Simulation summary

O vacancy in the vicinity of the a-SiO2/a-HfO2 interface (model no. 2), 1.2 Å into the amorphous SiO2 from interface 1, total charge 0, reaction: Si-Si + H2 → Si-H + H-Si by RPBE + transition-state theory with a kT/h prefactor (remark: one path at one site in one model; an end point may not be fully relaxed; may include a change elsewhere in the stack; the products have a lower arrangement; not checked against measurements) -> log10(k_reverse [s⁻¹]) at 125 °C, incl. ZPE -8.1, log10(k_reverse [s⁻¹]) at 400 °C, incl. ZPE 0.7
pristine Al-O bond near the interface of non-crystalline Al2O3 on SnO(001), 0.4 Å into the amorphous Al2O3 from interface 1, total charge 0, reaction: Al-O + HF → Al-F + H-O by HISS + transition-state theory with a kT/h prefactor (remark: one path at one site in one model; the bonds that change differ from those named; an end point may not be fully relaxed; may include a change elsewhere in the stack; more than one step, with one saddle converged; HSE06 and r2SCAN have different tops; not checked against measurements) -> log10(k_reverse [s⁻¹]) at 125 °C, incl. ZPE 0.2, log10(k_reverse [s⁻¹]) at 400 °C, incl. ZPE 5.7
a Si dangling bond (backed by three Si) near the interface of HfSiO4 on Si(001), 0.5 Å into the Si from interface 2, the lower (001) face of Si against HfSiO4, total charge +1, reaction: Si-H → bare Si + H in a nearby bond by HISS + transition-state theory with a kT/h prefactor (remark: one path at one site in one model; the same calculation in HSE06 missed its lab check) -> log10(k_reverse [s⁻¹]) at 125 °C, incl. ZPE 5.4, log10(k_reverse [s⁻¹]) at 400 °C, incl. ZPE 8.7
Si DB with 3 O back-bonds near a nitrided SiO2/Si0.75Ge0.25(110) interface (Si0.75Ge0.25 strained to Si), 6.1 Å into the amorphous SiO2 from interface 1, total charge 0, reaction: Si• + H2O → Si-OH + H by RPBE + transition-state theory with a kT/h prefactor (remark: one path at one site in one model; the bonds that change differ from those named; only one step of a longer route, starting from an intermediate; the products have a lower arrangement; not checked against measurements) -> log10(k_reverse [s⁻¹]) at 125 °C, incl. ZPE 4.9, log10(k_reverse [s⁻¹]) at 400 °C, incl. ZPE 8.4